Computed values

At the r²SCAN with HSE06 band edges level, H at a substitutional site in cubic diamond (C) (remark: this method missed its lab check) shows a highest thermodynamically stable charge state of 1 e and a lowest stable charge state q of -2 e.
According to r²SCAN+rVV10 with HSE06 band edges, Cu in an interstitial position in α-As2Se3 (remark: a lower state may be missing) has a highest thermodynamically stable charge state of 1 e and a lowest stable charge state q of -1 e.
At the r²SCAN with HSE06 band edges level, Mg on Si's site in zinc-blende GeSi (F-43m) (remark: a charge may not be stable) shows a highest thermodynamically stable charge state of 0.00 e.
According to r²SCAN+rVV10 with HSE06 band edges, Br on Te's site in alpha-GeTe (R3m) (remark: this method missed its lab check) has a highest thermodynamically stable charge state of 1 e and a lowest stable charge state q of 0.00 e.
According to HSE06, interstitial Zn in alpha-SnO (P4/nmm) (remark: a further charge may be stable; a lower state may be missing; this method missed its lab check) has a highest thermodynamically stable charge state of 2 e and a lowest stable charge state q of 0.00 e.
At the DD-RSH-CAM level, La incorporated on the Mo sublattice in 2H-MoS2 (remark: this method missed its lab check) shows a highest thermodynamically stable charge state of 0.00 e.
At the HSE06 level, Sr incorporated on the Ti sublattice in anatase TiO2 (I41/amd, no. 141) (remark: a further charge may be stable) shows a highest thermodynamically stable charge state of 0.00 e and a lowest stable charge state q of -2 e.
According to HSE06, Zr incorporated on the Ga sublattice in GaN (remark: a further charge may be stable; this method missed its lab check) has a highest thermodynamically stable charge state of 1 e and a lowest stable charge state q of 0.00 e.
According to r²SCAN with HSE06 band edges, Mo incorporated on the In sublattice in bixbyite In2O3 (24d site, 6-fold O coordination, mean distance 2.19 Å) (remark: a lower state may be missing; a further charge may be stable) has a highest thermodynamically stable charge state of 3 e and a lowest stable charge state q of 0.00 e.
According to r²SCAN with HSE06 band edges, Zr incorporated on the Si sublattice in orthorhombic Si2ON2 (Cmc21, no. 36) has a highest thermodynamically stable charge state of 1 e and a lowest stable charge state q of -2 e.
At the r²SCAN with HSE06 band edges level, Na in an interstitial position in monoclinic HfZrO4 (P21, no. 4) (alloy with an ordered atomic arrangement) (remark: the carriers may be the host's own; a lower state may be missing; a further charge may be stable) shows a highest thermodynamically stable charge state of 1 e and a lowest stable charge state q of 0.00 e.
According to HSE06, Mo incorporated on the Cd sublattice in hexagonal CdS has a highest thermodynamically stable charge state of 2 e and a lowest stable charge state q of 0.00 e.
According to r²SCAN with HSE06 band edges, Li in an interstitial position in C-type Dy2O3 (remark: a lower state may be missing; a further charge may be stable) has a highest thermodynamically stable charge state of 1 e and a lowest stable charge state q of 0.00 e.
At the DD-RSH-CAM level, Zr incorporated on the Sb sublattice in rhombohedral Sb2Te3 (R-3m, no. 166) (remark: a further charge may be stable; this method missed its lab check) shows a highest thermodynamically stable charge state of 1 e and a lowest stable charge state q of 0.00 e.
According to DD-RSH-CAM, Ru incorporated on the Ta sublattice in LiNbO3-type LiTaO3 (remark: a further charge may be stable) has a highest thermodynamically stable charge state of 3 e and a lowest stable charge state q of -3 e.
At the r²SCAN with HSE06 band edges level, Gd on Si's site in 3C-SiC (F-43m) (remark: a further charge may be stable; this method missed its lab check) shows a highest thermodynamically stable charge state of 0.00 e and a lowest stable charge state q of -1 e.